Computed values

transition-state theory on ωB97M-V//r2SCAN+rVV10 run on a-Al2O3 slab with 7.2 surface OH per nm², reaction O-H* + AlMe3 → O-AlMe2* + CH4 (AlMe3 = trimethylaluminium) at a full inhibitor layer of (dimethylamino)trimethylsilane (bound by SiMe3(NMe2) + H* → SiC3H9* + C2H7N; 2.7 per nm²), 1.11 nm² supercell, gas pressure 10 Pa (remark: not checked against measurements; one patch of a glass that a learned potential made; the slab has a lower form; with estimated vibrations) finished: Arrhenius parameter E_a for the rate constant from the adsorbed state at 250 °C = 0.75 eV, log10 of the rate constant from the adsorbed state in s⁻¹ at 250 °C = 5.9, decadic logarithm of the reverse reaction rate constant, k in s⁻¹, at 250 °C = -9.8, Arrhenius activation energy for desorption of the gaseous product at 250 °C = 0.08 eV, log10[k_des(product) (s⁻¹)] at 250 °C = 12.3, log10 of the reaction probability at 250 °C = -4.1
transition-state theory on HSE06-D3(BJ)//r2SCAN+rVV10 run on a-TiO2 slab with 4.1 surface OH per nm², reaction O-H* + Ru(EtCp)2 → O-Ru(EtCp)* + EtCpH (Ru(EtCp)2 = bis(ethylcyclopentadienyl)ruthenium) at a full inhibitor layer of 3-hexyne (bound by hexyne + H* → C6H11*; 2.7 per nm²), less one molecule per cell,, 1.46 nm² supercell, gas pressure 10 Pa (remark: not checked against measurements; an unconfirmed saddle; one patch of a glass that a learned potential made; with estimated vibrations) finished: Arrhenius parameter E_a for the rate constant from the adsorbed state at 250 °C = 2.49 eV, log10 of the rate constant from the adsorbed state in s⁻¹ at 250 °C = -11.3, decadic logarithm of the reverse reaction rate constant, k in s⁻¹, at 250 °C = 1.6, log10 of the reaction probability at 250 °C = -19.3
transition-state theory on optB88-vdW//r2SCAN+rVV10 run on Cu (111), bare, reaction Ta(NMe2)5 → C10H29N5Ta* + H* (by C-H scission; Ta(NMe2)5 = pentakis(dimethylamido)tantalum) at a full inhibitor layer of acetic acid (bound by AcOH → C2H3O2* + ½ H2; 6.7 per nm²), 1.48 nm² supercell, gas pressure 10 Pa (remark: not checked against measurements; a higher saddle may lie on the way; the inhibitors move aside, over an unknown barrier; with estimated vibrations) finished: Arrhenius parameter E_a for the rate constant from the adsorbed state at 250 °C = 2.73 eV, log10 of the rate constant from the adsorbed state in s⁻¹ at 250 °C = -12.2, log10 of the reaction probability at 250 °C = -25.4
transition-state theory on r2SCAN+rVV10 run on a-Si3N4 surface bearing 4.3 NH2 groups and 4.3 NH groups per nm², reaction N-H* + hexyne → N-(hexyne·H)* (hexyne = 3-hexyne), 1.16 nm² supercell, gas pressure 10 Pa (remark: this method missed its lab check on sticking probabilities; its edge-sharing tetrahedra may be unusually reactive; one patch of a glass that a learned potential made; the slab has a lower form) finished: Arrhenius parameter E_a for the rate constant from the adsorbed state at 250 °C = 1.87 eV, log₁₀ of the Arrhenius prefactor for the surface reaction starting from the adsorbed state, in s⁻¹, at 250 °C = 11.1, log10 of the rate constant from the adsorbed state in s⁻¹ at 250 °C = -6.9, decadic logarithm of the reverse reaction rate constant, k in s⁻¹, at 250 °C = -12.2, log10 of the reaction probability at 250 °C = -17.7
transition-state theory on rev-vdW-DF2//r2SCAN+rVV10 run on a-HfO2 slab with 6.7 surface OH per nm², reaction O-[C3H9Si]* + HfI4 → O-HfI3* + [C3H9Si]I at a full inhibitor layer of (dimethylamino)trimethylsilane (bound by SiMe3(NMe2) + H* → SiC3H9* + C2H7N; 2.5 per nm²), 1.19 nm² supercell, gas pressure 10 Pa (remark: not checked against measurements; from a constrained structure, not a true saddle; one patch of a glass that a learned potential made; with estimated vibrations) finished: Arrhenius parameter E_a for the rate constant from the adsorbed state at 250 °C = 0.87 eV, log10 of the rate constant from the adsorbed state in s⁻¹ at 250 °C = 4.8, log10 of the reaction probability at 250 °C = -8.8
transition-state theory on rev-vdW-DF2//r2SCAN+rVV10 run on Mo (110), bare, reaction Ru(C6H6)(chd) → C12H13Ru* + H* (by C-H scission; Ru(C6H6)(chd) = (benzene)(1,3-cyclohexadiene)ruthenium), 1.12 nm² supercell, gas pressure 10 Pa (remark: this method missed its lab check on sticking probabilities; crowded by its periodic images; the adsorbed molecule has a nearly broken bond) finished: Arrhenius parameter E_a for the rate constant from the adsorbed state at 250 °C = 1.23 eV, log10 of the rate constant from the adsorbed state in s⁻¹ at 250 °C = 1.1
transition-state theory on rev-vdW-DF2//r2SCAN+rVV10 run on clean (100) surface of TiN, reaction MoCl5 → MoCl4* + Cl* at a full inhibitor layer of aniline (bound by aniline → C6H6N* + ½ H2; 4.5 per nm²), less one molecule per cell,, 1.78 nm² supercell, gas pressure 10 Pa (remark: not checked against measurements; from a constrained structure, not a true saddle; the adsorbed precursor is ionized, so this holds only at about one per cell; the top may be a constrained point on the way into the layer; with estimated vibrations) finished: Arrhenius parameter E_a for the rate constant from the adsorbed state at 400 °C = 0.35 eV, log10 of the rate constant from the adsorbed state in s⁻¹ at 400 °C = 9.5
transition-state theory on ωB97M-V//r2SCAN+rVV10 run on a-SiO2 slab with 4.1 surface OH per nm², reaction O-H* + TaCl5 → O-TaCl4* + HCl at a full inhibitor layer of (dimethylamino)trimethylsilane (bound by SiMe3(NMe2) + H* → SiC3H9* + C2H7N; 2.8 per nm²), less one molecule per cell,, 1.45 nm² supercell, gas pressure 10 Pa (remark: not checked against measurements; one patch of a glass that a learned potential made; the slab has a lower form; with estimated vibrations) finished: Arrhenius parameter E_a for the rate constant from the adsorbed state at 400 °C = 0.94 eV, log10 of the rate constant from the adsorbed state in s⁻¹ at 400 °C = 6.2, decadic logarithm of the reverse reaction rate constant, k in s⁻¹, at 400 °C = 8.2, Arrhenius activation energy for desorption of the gaseous product at 400 °C = 0.25 eV, log10[k_des(product) (s⁻¹)] at 400 °C = 12.3, log10 of the reaction probability at 400 °C = -4.2
transition-state theory on optB88-vdW//r2SCAN+rVV10 run on W (110), bare, reaction Zr(NMe2)4 → C8H23N4Zr* + H* (by C-H scission; Zr(NMe2)4 = tetrakis(dimethylamido)zirconium) at a full inhibitor layer of aniline (bound by aniline → C6H6N* + ½ H2; 2.0 per nm²), less one molecule per cell,, 1.48 nm² supercell, gas pressure 10 Pa (remark: not checked against measurements; from a constrained structure, not a true saddle; with estimated vibrations) finished: Arrhenius parameter E_a for the rate constant from the adsorbed state at 250 °C = 0.35 eV, log10 of the rate constant from the adsorbed state in s⁻¹ at 250 °C = 9.7, decadic logarithm of the reverse reaction rate constant, k in s⁻¹, at 250 °C = -1.0, log10 of the reaction probability at 250 °C = 0.0
transition-state theory on r2SCAN+rVV10 run on Si(100)-2×1:H, with a single H on every dimer atom, reaction Si-H* + Si(nPr)(OMe)3 → Si-OMe* + SiH(nPr)(OMe)2 (Si(nPr)(OMe)3 = trimethoxy(propyl)silane), 1.18 nm² supercell, gas pressure 10 Pa (remark: this method missed its lab check on sticking probabilities) finished: Arrhenius parameter E_a for the rate constant from the adsorbed state at 250 °C = 1.24 eV, log₁₀ of the Arrhenius prefactor for the surface reaction starting from the adsorbed state, in s⁻¹, at 250 °C = 9.6, log10 of the rate constant from the adsorbed state in s⁻¹ at 250 °C = -2.4, decadic logarithm of the reverse reaction rate constant, k in s⁻¹, at 250 °C = 1.8, log10 of the reaction probability at 250 °C = -16.6
transition-state theory on r2SCAN+rVV10 run on Ru (0001), bare, reaction NiCp2 → C10H9Ni* + H* (by C-H scission; NiCp2 = bis(cyclopentadienyl)nickel), 1.01 nm² supercell, gas pressure 10 Pa (remark: this method missed its lab check on sticking probabilities; crowded by its periodic images; the adsorbed molecule has a nearly broken bond) finished: Arrhenius parameter E_a for the rate constant from the adsorbed state at 250 °C = 0.12 eV, log₁₀ of the Arrhenius prefactor for the surface reaction starting from the adsorbed state, in s⁻¹, at 250 °C = 12.2, log10 of the rate constant from the adsorbed state in s⁻¹ at 250 °C = 11.1
transition-state theory on HSE06-D3(BJ)//r2SCAN+rVV10 run on adsorbate-free Si0.5Ge0.5(100) with p(2×2) dimer buckling, reaction B2H6 → B2H5* + H*, 1.22 nm² supercell, gas pressure 10 Pa (remark: r2SCAN+rVV10 missed its lab check on sticking probabilities; a lower path may exist; one random arrangement of the alloy; other bonds change too) finished: Arrhenius parameter E_a for the rate constant from the adsorbed state at 250 °C = 0.14 eV, log10 of the rate constant from the adsorbed state in s⁻¹ at 250 °C = 10.3, decadic logarithm of the reverse reaction rate constant, k in s⁻¹, at 250 °C = 1.8, log10 of the one-way (forward) rate per site in s⁻¹ at 250 °C, with no reverse reaction = 3.6
transition-state theory on optB88-vdW//r2SCAN+rVV10 run on amorphous Ta2O5 with 4.7 OH per nm², reaction pyridine → C5H5N(H)* (in which the surface's O-H bond parts, with what it took from the surface in brackets), 1.27 nm² cell, gas at 10 Pa (remark: r2SCAN+rVV10 missed its lab check on sticking probabilities; from a constrained structure, not a true saddle; one patch of a glass that a learned potential made; the slab has a lower form; with estimated vibrations) finished: Arrhenius parameter E_a for the rate constant from the adsorbed state at 250 °C = 0.28 eV, log10 of the rate constant from the adsorbed state in s⁻¹ at 250 °C = 9.7, log10 of the one-way (forward) rate per site in s⁻¹ at 250 °C, with no reverse reaction = 4.4
transition-state theory on ωB97M-V//r2SCAN+rVV10 run on fully H-covered 4H-SiC(0001) with one adatom on each top Si site, reaction Si-H* + SiMe3(NMe2) → Si-SiMe3* + HNMe2 (SiMe3(NMe2) = (dimethylamino)trimethylsilane), 0.98 nm² supercell, gas pressure 10 Pa (remark: r2SCAN+rVV10 missed its lab check on sticking probabilities; on the hexagonally stacked one of this polytype's two terraces) finished: Arrhenius parameter E_a for the rate constant from the adsorbed state at 250 °C = 3.04 eV, log10 of the rate constant from the adsorbed state in s⁻¹ at 250 °C = -19.4, decadic logarithm of the reverse reaction rate constant, k in s⁻¹, at 250 °C = -8.3, log10 of the reaction probability at 250 °C = -31.9
transition-state theory on HSE06-D3(BJ)//r2SCAN+rVV10 run on a-InGaZnO4 slab with 6.9 surface OH per nm², reaction HfCl4 → HfCl3* + Cl*, 1.16 nm² supercell, gas pressure 10 Pa (remark: r2SCAN+rVV10 missed its lab check on sticking probabilities; a lower path may exist; an unconfirmed saddle; includes a rearrangement of the surface; one patch of a glass that a learned potential made; other bonds change too; the adsorbed molecule has a nearly broken bond; the slab has a lower form; with estimated vibrations) finished: Arrhenius parameter E_a for the rate constant from the adsorbed state at 250 °C = 1.52 eV, log10 of the rate constant from the adsorbed state in s⁻¹ at 250 °C = -1.8, log10 of the one-way (forward) rate per site in s⁻¹ at 250 °C, with no reverse reaction = -1.8
transition-state theory on r2SCAN+rVV10 run on m-ZrO2(-111) hydroxylated with 4.5 bridging OH nm⁻², reaction O-H* + MoO2Cl2 → O-MoO2Cl* + HCl at a full inhibitor layer of trimethoxy(propyl)silane (bound by Si(nPr)(OMe)3 + H* → SiC5H13O2* + CH4O; 2.3 per nm²), less one molecule per cell,, 1.33 nm² supercell, gas pressure 10 Pa (remark: not checked against measurements; an unconfirmed saddle; with estimated vibrations) finished: Arrhenius parameter E_a for the rate constant from the adsorbed state at 400 °C = 0.57 eV, log₁₀ of the Arrhenius prefactor for the surface reaction starting from the adsorbed state, in s⁻¹, at 400 °C = 13.2, log10 of the rate constant from the adsorbed state in s⁻¹ at 400 °C = 9.0, decadic logarithm of the reverse reaction rate constant, k in s⁻¹, at 400 °C = 8.5, log10 of the reaction probability at 400 °C = 0.0